DFT results

| compound | space group | theory | remark | energy of formation [eV per atom] |
|---|---|---|---|---|
| ordered Ge₀.₁Si₀.₉ | Cm | LAK | doubtful: it includes the strain energy of another functional's geometry | 0.01 |
| KMnZn₃F₉ | P6̄c2 | PBE+U | - | -2.71 |
| ordered Si₀.₅Sn₀.₅ | P6₃/mmc | PET-OMat-S (machine-learned potential) | - | 0.39 |
| In2CO3 | P63/mcm | r²SCAN | - | -1.05 |
| WZrRuN₃ | P6̄ | vdW-DF-C09 | doubtful: it includes the strain energy of another functional's geometry | -0.61 |
| NbMnCoGa | F4̄3m | SevenNet-l3i5 (machine-learned potential) | - | -0.27 |
| YGaO3 | P63/mmc | r²SCAN | - | -3.02 |
| OsSnSe | Pmn2₁ | PBEsol | - | -0.10 |
| ScNiP | Pnma | PET-OMat-S (machine-learned potential) | - | -1.20 |
| CaZn2Ge2 | P4/nmm | PET-OMAD-S (machine-learned potential) | - | -0.37 |
| W2Hf2SeTe7 | P3m1 | rev-vdW-DF2 | - | -0.35 |
| Mg₅In | R32 | r²SCAN | - | -0.06 |